First-principles data

crystal & symmetry & functional & result \\
\hline
La3Ru & Cmcm & DFT (r2SCAN) & principal component of the electric field gradient at the ruthenium site -10.1 ×10²¹ V/m²; Ru quadrupolar asymmetry parameter η$_Q$ 0.14; modulus of the ruthenium nuclear quadrupole coupling e²Qq/h 112 MHz; highest ν$_{NQR}$(Ru) 33.5 MHz \\
Na3Sc2SbTe6 & C2/m & r2SCAN+rVV10 & principal component of the electric field gradient at the scandium site 0.05 ×10²¹ V/m²; Sc quadrupolar asymmetry parameter η$_Q$ 0.57; modulus of the scandium nuclear quadrupole coupling e²Qq/h 0.266 MHz; highest ν$_{NQR}$(Sc) 0.055 MHz; principal component of the electric field gradient at the antimony site -3.05 ×10²¹ V/m²; Sb quadrupolar asymmetry parameter η$_Q$ 0.02 \\
ScTiAg & Cmcm, No. 63 & DFT (r2SCAN) & principal component of the electric field gradient at the scandium site -2.28 ×10²¹ V/m²; Sc quadrupolar asymmetry parameter η$_Q$ 0.47; modulus of the scandium nuclear quadrupole coupling e²Qq/h 12.1 MHz; highest ν$_{NQR}$(Sc) 2.54 MHz; principal component of the electric field gradient at the titanium site -2.95 ×10²¹ V/m²; Ti quadrupolar asymmetry parameter η$_Q$ 0.20 \\
Nb$_4$AlB & P4/mcc, No. 124 & DFT (r2SCAN) & principal component of the electric field gradient at the niobium site 5.01 ×10²¹ V/m²; Nb quadrupolar asymmetry parameter η$_Q$ 0.52; modulus of the niobium nuclear quadrupole coupling e²Qq/h 38.7 MHz; highest ν$_{NQR}$(Nb) 6.31 MHz; principal component of the electric field gradient at the aluminum site 0.83 ×10²¹ V/m²; Al quadrupolar asymmetry parameter η$_Q$ 0.00 \\